Computed values

A Zn antisite on the In site in IGZO (space group No. 10) (Ga and Zn ordered in rows, charge +1, spin 1, on the In site with 6 O at a mean 2.19 Å, about Cs symmetry, nucleus: In with 6 O at 2.15 to 2.24 Å, 2.24 Å from the atom with the most spin, mean of 2 alike) was studied in HSE06 hybrid DFT (remark: the isotropic part lacks core polarization), where its principal ¹¹⁵In hyperfine value (smallest in size) equals -28.2 MHz, its principal ¹¹⁵In hyperfine value (middle in size) equals -28.4 MHz and its principal ¹¹⁵In hyperfine value (largest in size) equals -30.2 MHz.
A substitutional S impurity at the O site in bixbyite indium(III) oxide (space group No. 206) (charge +1, spin 1/2, about C1 symmetry, nucleus: In with 5 O at 2.09 to 2.22 Å and 1 S at 2.81 Å, 2.81 Å from the atom with the most spin) was studied in HSE06 hybrid DFT (remark: this charge is never the stable one; the isotropic part lacks core polarization), where its principal ¹¹⁵In hyperfine value (smallest in size) equals -31.8 MHz, its principal ¹¹⁵In hyperfine value (middle in size) equals -57.3 MHz and its principal ¹¹⁵In hyperfine value (largest in size) equals -58.3 MHz.